Computed values

We ran rVV10 on Ca₂GeI₆ (No. 166) and found that its bulk modulus is 17 GPa.
We ran HISS on SnB2TiO6 (R-3) and found that its calculated smallest direct gap is 3.695 eV.
We ran PBEsol+D3(BJ) on In₃Ga₂P₃Sb₂ (No. 160) (remark: doubtful: it includes the strain energy of another functional's geometry) and found that its formation energy is -0.04 eV per atom.
We ran LDA on AgCuBr6 (P312) and found that its density of states within about 0.2 eV of the Fermi level is 1.206 states/eV per atom.
We ran rSCAN on NiCuSb₂ (No. 164) and found that its density of states within about 0.2 eV of the Fermi level is 0.342 states/eV per atom and its mean Fermi velocity is 7.878 10⁵ m/s.
When ZnSiPSb (No. 24) is calculated with HSE06, the density is 4.433 g/cm³, the mean distance to the nearest neighbour is 2.397 Å, the lattice constant a is 5.673 Å, the lattice constant b is 5.785 Å, the lattice constant c is 11.24 Å and the mean distance from the Sb site to its 4 nearest neighbours is 2.569 Å.
When Ba3SiSe5 (I4/mcm) is calculated with MACE-MPA-0+D3(BJ) (machine-learned potential), the volume is 29.5 Å³ per atom.
We ran PET-MAD-S 1.6 (machine-learned potential) on Cs5ClI4 (Immm) and found that its shear modulus (Hill average) is 5.07 GPa, its Young's modulus (Hill average) is 12.85 GPa, its Poisson's ratio (Hill average) is 0.268, its longitudinal speed of sound in a polycrystal is 2.092 km/s, its transverse speed of sound in a polycrystal is 1.178 km/s and its elastic Debye temperature is 102.7 K.
When Rb₃K₃TeS₂Se₃ (No. 146) (-1.5% uniaxial strain along [1-100]) is calculated with r2SCAN (remark: without LO-TO splitting), the highest zone-center phonon frequency is 360 cm⁻¹.
When In₃Al₂P₃Sb₂ (No. 160) is calculated with r2SCAN (remark: doubtful: two programs disagree under PBEsol), the mean lattice thermal conductivity at 300 K is 12.10 W/(m K), the lattice thermal conductivity across the c axis at 300 K is 15.18 W/(m K), the lattice thermal conductivity along the c axis at 300 K is 5.931 W/(m K) and the mean lattice thermal conductivity at 300 K with a single isotope of each element is 12.16 W/(m K).
When PNS (No. 24) is calculated with PBEsol, the volume is 17.0 Å³ per atom.
We ran evGW@r2SCAN on AlB₂N₃ (No. 44) and found that its calculated smallest direct gap is 5.271 eV.